DFT results

Crystal	Space group	Functional	Result
AlGaS3	Cc	r²SCAN+D3(BJ)-ATM	electron effective mass 0.35 m_e
Ta$_4$Ru$_3$	P6/mmm, no. 191	TPSS	formation energy -0.14 eV/atom